Computed values

Compound  Case  Functional  Remark  Result
amorphous In2O3  O atom (bonded to 3 In; 3.66 Å from the defect) at an O vacancy with one H 2.5 Å away (charge -1; as H on metal; the missing O was bonded to 3 In; the metals nearest to the vacant site are In at 1.7 Å, In at 2.0 Å, In at 2.5 Å, In at 3.3 Å and In at 4.0 Å)  HSE06 on r2SCAN geometries  such values missed their lab check; a learned potential made the glass; it may ionize in a larger cell; metals trap two of the electrons, and in HSE06 such forms are almost never as stable as charge +1  oxygen-17 quadrupolar coupling C_Q 4.53 MHz
amorphous oxide of Ga and Zn in the atomic ratio 2:1  O atom (bonded to 2 Ga and 1 Zn; 3.45 Å from the defect) at an O vacancy holding one H (charge +1; as H on metal; the missing O was bonded to 3 Ga; nearest metals Ga at 1.8 Å, Ga at 1.9 Å, Ga at 2.8 Å, Ga at 3.5 Å and Ga at 3.7 Å)  LAK on r2SCAN geometries  such values missed their lab check; a learned potential made the glass; includes a lasting rearrangement of the glass  oxygen-17 quadrupolar coupling C_Q -4.97 MHz
amorphous InGaZnO4 of low density (4.75 g/cm³)  O atom (bonded to 2 In and 2 Zn; 3.69 Å from the defect) at an O vacancy with one H 4.3 Å away (charge +1; as H on metal; the missing O was bonded to 2 In and 1 Ga; the metals nearest to the vacant site are Ga at 1.9 Å, In at 2.4 Å, In at 2.9 Å, Zn at 3.3 Å and Zn at 4.0 Å)  r²SCAN  such values missed their lab check; a learned potential made the glass  oxygen-17 quadrupolar coupling C_Q -2.62 MHz; η (EFG) 0.82
amorphous oxide of In and Ga in the atomic ratio 1:1  O atom (bonded to 1 In and 2 Ga; 2.64 Å from the defect) at an O vacancy with one H 2.1 Å away (charge -1; as H on metal; the missing O was bonded to 3 Ga; the metals nearest to the vacant site are Ga at 1.7 Å, In at 1.7 Å, Ga at 2.7 Å, Ga at 3.3 Å and Ga at 3.4 Å)  HSE06 on r2SCAN geometries  such values missed their lab check; a learned potential made the glass; metals trap two of the electrons, and in HSE06 such forms are almost never as stable as charge +1; includes a lasting rearrangement of the glass  oxygen-17 quadrupolar coupling C_Q 5.01 MHz
amorphous oxide of In and Zn in the atomic ratio 2:1  O atom (bonded to 3 In and 1 Zn at 1.94 to 2.21 Å), quenched structure 6, no defects  HSE06 on r2SCAN geometries  such values missed their lab check; a learned potential made the glass  oxygen-17 quadrupolar coupling C_Q -2.31 MHz
amorphous oxide with a metal composition of In:Ga:Zn = 3:2:1  O atom (bonded to 1 In and 2 Ga; 3.90 Å from the defect) at interstitial H (charge -1; as H on metal; nearest metals In at 1.8 Å, In at 1.9 Å, Ga at 2.9 Å, Ga at 3.0 Å and Ga at 3.1 Å)  HSE06 on r2SCAN geometries  such values missed their lab check; a learned potential made the glass; usually not the lowest form at this charge; includes a lasting rearrangement of the glass; the sign means little, as η is near 1  oxygen-17 quadrupolar coupling C_Q 4.84 MHz
amorphous In-Ga-Zn oxide (In:Ga:Zn = 1:3:6)  O atom (neighbours Ga at 1.90 Å (which has 4 O), Zn at 2.02 Å (4 O), In at 2.10 Å (5 O), Zn at 2.41 Å (5 O); 2.47 Å from the defect) at an O vacancy (charge 0; the missing O was bonded to 1 In, 1 Ga and 2 Zn; nearest metals Zn at 1.6 Å, Zn at 1.7 Å, In at 2.2 Å, Ga at 2.4 Å and Zn at 2.8 Å)  HSE06 on r2SCAN geometries  such values missed their lab check; a learned potential made the glass  oxygen-17 quadrupolar coupling C_Q 4.89 MHz; η (EFG) 0.38
amorphous Ga-Zn oxide (Ga:Zn = 1:5)  O atom (bonded to 1 Ga and 2 Zn at 1.81 to 1.93 Å), defect-free, quenched sample 7  r²SCAN  such values missed their lab check; a learned potential made the glass  oxygen-17 quadrupolar coupling C_Q 3.82 MHz; η (EFG) 0.66